Compound, Case, Method, Remark, ¹³C isotropic hyperfine parameter a_iso [MHz], "Dipolar part of the ¹³C hyperfine interaction, (A∥ − A_iso)/2 [MHz]", net unpaired spin inside the atomic Voronoi polyhedron [electrons]
4H-carborundum, "complex of the O interstitial and a B-on-C substitution (O_i–B_C), 4H polytype, charge 0, spin 1/2, on the hexagonal site of C, about Cs symmetry, nucleus: C with 4 Si at 1.86 to 1.90 Å, 3.0 Å from the atom with the most spin, mean of 2 alike", PBEsol on HSE06 geometries, this charge is never the stable one, 16.3, 3.66, 0.036